formula  system  method  remark  result
the gas-phase silylation PtCl2(CO)2 + SiH2Cl2 → Pt(SiHCl2)Cl(CO)2 + HCl  -  PBE0-D3(BJ)//ωB97X-D3(BJ)  not checked against measurements; a lower saddle may exist  enthalpy of the singlet transition state for step 2 of 2 relative to the separated reactants at 298 K 85.9 kJ/mol
gas-phase reaction HN(CH3)2 + Si(OCH3)(OSiH3)3 → CH3OH + Si(OSiH3)3(N(CH3)2)  second reactant: a molecular model of a methoxy group; surface modeled: silica  PW6B95-D3(BJ)//ωB97X-D3(BJ)  not checked against measurements  enthalpy of the singlet transition state for step 2 of 2 relative to the separated reactants at 298 K 66.1 kJ/mol
gas-phase addition reaction of MoO2Cl2 with NH3 giving Mo(NH2O)(OH)Cl2  -  PW6B95-D3(BJ)//ωB97X-D3(BJ)  not checked against measurements; spin-contaminated; part of the path wasn't followed, so the barrier may be higher  enthalpy of the singlet transition state for step 1 of 2 relative to the separated reactants at 298 K 241.4 kJ/mol
reaction of MoO2Br2 with N2H4 to form MoO2(NH2NH)Br and HBr in the gas phase  -  PW6B95-D3(BJ)//ωB97X-D3(BJ)  the same calculation in ωB97M-V missed its lab check on activation energies  enthalpy of the singlet transition state for step 1 of 2 relative to the separated reactants at 298 K 9.5 kJ/mol
the gas-phase ligand exchange Co(CH2CHCH2)(CO)3 + AlCl3 → CoCl(CO)3 + Al(CH2CHCH2)Cl2  -  PW6B95-D3(BJ)//ωB97X-D3(BJ) (ωB97X-V for some structures)  not checked against measurements  enthalpy of the singlet transition state for step 1 of 2 relative to the separated reactants at 298 K -17.4 kJ/mol
homogeneous gas reaction in which RhCl(CO)2 and SiH(CH3)3 swap ligands to yield RhH(CO)2 and SiCl(CH3)3  -  ωB97M-V//ωB97X-D3(BJ)  not checked against measurements  enthalpy of the singlet transition state for step 2 of 2 relative to the separated reactants at 298 K -57.7 kJ/mol
the gas-phase ligand exchange Ir(acac)(CO)2 + Si2H6 → IrH(CO)2 + CH3C(O)CHC(CH3)OSiH2SiH3  acac: acetylacetonate  r2SCAN-D4//ωB97X-D3(BJ)  not checked against measurements  enthalpy of the singlet transition state for step 1 of 2 relative to the separated reactants at 298 K 63.8 kJ/mol
the gas-phase reaction Hf(N(CH3)2)3Cp + SiH(NH2)3 → HfH(N(CH3)2)2Cp + Si(NH2)3(N(CH3)2)  second reactant: a molecular model of a hydride on nitride; surface modeled: silicon nitride  ωB97M-V//ωB97X-D3(BJ)  not checked against measurements  enthalpy of the singlet transition state for step 2 of 2 relative to the separated reactants at 298 K 16.4 kJ/mol
reaction of RhF6 with HI to form RhF5I and HF in the gas phase  -  PW6B95-D3(BJ)//ωB97X-D3(BJ)  the same calculation in ωB97M-V missed its lab check on activation energies  transition-state enthalpy at 298 K (relative to the separated reactants, quartet path, step 2 of 2) -143.0 kJ/mol
gas-phase ligand exchange Ru(C2H5)Cp(CO)2 + AlCl3 → Ru(C2H5)Cl(CO)2 + AlCpCl2  -  PW6B95-D3(BJ)//ωB97X-D3(BJ)  not checked against measurements  enthalpy of the singlet transition state for step 1 of 2 relative to the separated reactants at 298 K 34.8 kJ/mol
Rh(CH2CHCH2)(CO)2 + H2 → RhH2(CH2CHCH2)(CO)2 (gas phase, oxidative addition)  -  CCSD(T)//ωB97X-D3(BJ)  the same calculation in ωB97M-V missed its lab check on activation energies; its basis overbinds saddles with such heavy atoms, so the barrier is probably too low  enthalpy of the singlet transition state for step 2 of 2 relative to the separated reactants at 298 K 42.3 kJ/mol
the gas-phase insertion MoO2Br2 + SiH2 → MoO2(SiH2Br)Br  -  PW6B95-D3(BJ)//ωB97X-D3(BJ)  the same calculation in ωB97M-V missed its lab check on activation energies  enthalpy of the singlet transition state for step 2 of 2 relative to the separated reactants at 298 K -171.9 kJ/mol
the gas-phase ligand exchange WF6 + AlH(CH3)2 → WHF5 + Al(CH3)2F  -  CCSD(T)//ωB97X-D3(BJ)  not checked against measurements; its basis overbinds saddles with such heavy atoms, so the barrier is probably too low  enthalpy of the singlet transition state for step 1 of 2 relative to the separated reactants at 298 K 0.0 kJ/mol
the gas-phase ligand exchange TiBr4 + BCl3 → TiBr3Cl + BBrCl2  -  PBE0-D3(BJ)//ωB97X-D3(BJ)  not checked against measurements  enthalpy of the singlet transition state for step 2 of 2 relative to the separated reactants at 298 K 40.7 kJ/mol
gas-phase reaction SiCl(CH3)3 + Si(NH2)4 → Si(CH3)3(NHSi(NH2)3) + HCl  second reactant: a molecular model of an amino group; surface modeled: silicon nitride  r2SCAN-D4//ωB97X-D3(BJ)  not checked against measurements  enthalpy of the singlet transition state for step 1 of 2 relative to the separated reactants at 298 K 73.4 kJ/mol
gas-phase reaction Al(CH3CH(CH3)O)(CH3)2 + Si(OH)3(Si(OH)3) → Al(Si(OH)3)(CH3)2 + Si(OH)3(OCH(CH3)2)  second reactant: a molecular model of an oxygen vacancy, which is an Si-Si bond; surface modeled: silica  PBE0-D3(BJ)//ωB97X-D3(BJ)  not checked against measurements; another of the model's groups binds in the highest saddle, which may lie too low  enthalpy of the singlet transition state for step 1 of 2 relative to the separated reactants at 298 K -32.4 kJ/mol